{"formula": "PtSeO4", "sg": "P42/m", "xc": "Boltzmann equation in the hybrid HSE06", "ratio of coherences' conductivity κ_C to total lattice thermal conductivity at room temperature (Boltzmann equation, HSE06) [%]": 1.23, "ratio of κ_L along the most conductive direction to that along the least conductive at room temperature (Boltzmann transport, HSE06)": 1.13, "min. principal κ_L (300 K, BTE, HSE06) [W/m·K]": 14.83, "mean phonon Γ/ω (HSE06, 300 K) [%]": 1.3, "directionally averaged HSE06 κ_L at room temperature [W/m·K]": 15.46}